First-principles data

DFT-LDA gives intermetallic LaY3Ni4 in Cm, #8 (remark: doubtful: it includes the strain energy of another functional's geometry) an energy of mixing from LaNi and YNi in the Cmcm structure of 8.558 meV/atom.